Task: estimate the r2SCAN result for Rh₂Be₂Zn [#127].
Answer: D_calc 8.69 g/cm³, decomposition energy ΔEd (compound minus competing phases) -3 meV atom⁻¹, atomisation energy per atom 4.60 eV per atom and electronic density of states at the Fermi level N(EF) 0.20 per eV per atom

Task: estimate the r2SCAN result for La3Cu4Si4 [Immm].
Answer: calculated bandgap energy 0.00 eV

Q: What does HSE06 give for beta-aluminum telluride [#14]?
A: The calculated bandgap energy is 2.45 eV.
Measurements on Al2Te3 (phase not stated) find a band gap of 2.5 eV.

Task: estimate the r2SCAN result for Pu₆TaO₁₂ [#148] (remark: the magnetic order is undecided).
Answer: net spin moment 1.53 μB per atom

Q: What does r2SCAN+U, scaled to measurement give for SrCa4O5 [C2/m]?
A: The Eem(Mn²⁺) from r²SCAN+U is 2.00 eV.

Task: estimate the r2SCAN result for Zr₄PtSi [#124].
Answer: formation enthalpy -0.80 eV per atom

Q: What does r2SCAN give for V₃Te₂ [#139]?
A: The atomic volume is 21.0 Å3/atom.

Q: What does r2SCAN+rVV10 give for GaAl3Sb4 [I-42m]?
A: The shear modulus G is 33 GPa and the Young's modulus is 83 GPa.

Task: estimate the r2SCAN result for PdTlAs [P4/nmm].
Answer: formation enthalpy -0.23 eV per atom

Task: estimate the r2SCAN+rVV10 result for BiRhSe [#198].
Answer: shear modulus G 64 GPa and Young's modulus 163 GPa

Task: estimate the r2SCAN+rVV10 result for LiLa3Ga10 [Pmmm].
Answer: elongation of the Wulff shape 1.08, degree of flatness of the equilibrium particle shape 1.048, fractional area of the dominant set of symmetry-equivalent faces on the Wulff polyhedron 53 %, weighted surface energy of the Wulff shape 1.15 J/m^2, 5 nm particle formation energy -0.427 eV per atom and sphericity Ψ of the equilibrium particle shape 0.94

Q: What does r2SCAN+rVV10 give for BaCuSb₂ [#63]?
A: The net spin moment is 0.00 μB per atom.